Simulation summary

AuCa$_2$Pt in P2$_1$/m, (010) surface plane, t$_{film}$ = 4.4 Å by PBEsol => DOS within ~0.2 eV of E$_F$ 0.482 states/eV per atom
PtS$_6$SnV in Cm by rVV10 => DOS within ~0.2 eV of E$_F$ 0.452 states/eV per atom, spin polarisation near the Fermi level 83.03 %, maximum local spin moment 1.102 Bohr magnetons
AsSc$_2$Te in R$\bar{3}$m, (11$\bar{2}$0) surface plane, t$_{film}$ = 13.8 Å by HSE06 => DOS within ~0.2 eV of E$_F$ 0.391 states/eV per atom
CaGa$_2$La$_2$Ni$_4$ in C2/m, (110) surface plane, t$_{film}$ = 7.6 Å by PBEsol => DOS within ~0.2 eV of E$_F$ 0.765 states/eV per atom
Pd$_3$Pt$_4$ in Immm, (010) surface plane, t$_{film}$ = 5.9 Å by r2SCAN => DOS within ~0.2 eV of E$_F$ 1.877 states/eV per atom
CoMn in Pmma, (100) surface plane, t$_{film}$ = 5.8 Å by LDA (remark: doubtful) => DOS within ~0.2 eV of E$_F$ 1.462 states/eV per atom, spin polarisation near the Fermi level -0.27 %, maximum local spin moment 0.976 Bohr magnetons
NbNiP$_2$ in P6$_3$/mmc by HSE12 => DOS within ~0.2 eV of E$_F$ 0.276 states/eV per atom
BaGa$_2$Si$_2$ in Cmcm by BEEF-vdW => DOS within ~0.2 eV of E$_F$ 0.152 states/eV per atom
Au$_2$CuSc$_3$Zn$_3$ in P$\bar{6}$2m, (10$\bar{1}$0) surface plane, t$_{film}$ = 6.1 Å by PBEsol => DOS within ~0.2 eV of E$_F$ 0.938 states/eV per atom
CaSr$_4$Zn in P4/mmm, (101) surface plane, t$_{film}$ = 11.5 Å by v2-sregTM => DOS within ~0.2 eV of E$_F$ 1.431 states/eV per atom
GeTe$_2$Y$_3$ in C2/m, (010) surface plane, t$_{film}$ = 19.0 Å by r2SCAN => DOS within ~0.2 eV of E$_F$ 0.381 states/eV per atom
CuGe$_2$MnSr in I$\bar{4}$m2, (100) surface plane, t$_{film}$ = 4.2 Å by HSE06 => DOS within ~0.2 eV of E$_F$ 0.256 states/eV per atom, spin polarisation near the Fermi level 96.68 %, maximum local spin moment 4.152 Bohr magnetons
GeSi$_2$Ti$_2$V in Cmmm, (010) surface plane, t$_{film}$ = 6.4 Å by r2SCAN (remark: doubtful) => DOS within ~0.2 eV of E$_F$ 0.612 states/eV per atom, spin polarisation near the Fermi level -6.44 %, maximum local spin moment 1.349 Bohr magnetons
Hf$_4$Ru$_5$Sn in P4/mmm by mTASK => DOS within ~0.2 eV of E$_F$ 0.197 states/eV per atom
L12 TaRh3 in Pm-3m, (111) surface, 6.7 Å film by optPBE-vdW => DOS within ~0.2 eV of E$_F$ 1.020 states/eV per atom
Mn$_3$Pt in Pm$\bar{3}$m, (311) surface plane, t$_{film}$ = 5.4 Å by HSEsol (remark: doubtful: the result may owe much to the strain of another method's geometry) => DOS within ~0.2 eV of E$_F$ 0.302 states/eV per atom, spin polarisation near the Fermi level -28.44 %, maximum local spin moment 4.326 Bohr magnetons